Relaxed structures from a DFT study of the gas-phase protolysis RuClF4 + HCl → RuCl2F3 + HF

They can include metastable forms and fragments. Learned potentials proposed many of the starting structures.

A free molecule (2 Cl, 3 F and 1 Ru atoms, quartet), relaxed in ωB97X-D3(BJ):
6
pbc="F F F"
Ru -0.114 0.015 -0.126
Cl 1.595 -0.541 1.044
Cl -1.138 1.336 1.307
F 0.206 -0.912 -1.686
F 0.643 1.479 -0.932
F -1.192 -1.377 0.392

The products' complex (2 Cl, 4 F, 1 H and 1 Ru atoms, quartet), relaxed in ωB97X-D3(BJ):
8
pbc="F F F"
Ru -0.328 0.163 0.245
Cl -2.3 0.904 0.684
F 0.354 1.801 -0.232
F -0.747 -1.598 0.554
F -0.579 -0.179 -1.587
F 1.667 -0.659 -0.514
Cl 0.527 0.353 2.263
H 1.405 -0.784 -1.413

The reactants' complex (2 Cl, 4 F, 1 H and 1 Ru atoms, quartet), relaxed in ωB97X-D3(BJ):
8
pbc="F F F"
Ru -0.124 0.148 0.466
Cl -0.13 1.338 2.267
F -1.359 -1.084 1.039
F 1.124 1.174 -0.436
F 1.229 -0.963 1.022
F -1.465 1.103 -0.35
Cl -0.078 -1.25 -1.743
H 0.803 -0.466 -2.266
